First-principles data

BaSrScFeO6 [F-43m], constrained to the BaSrScTiO6 lattice | r2SCAN+rVV10 | largest single-site spin moment (m_max) 2.517 μB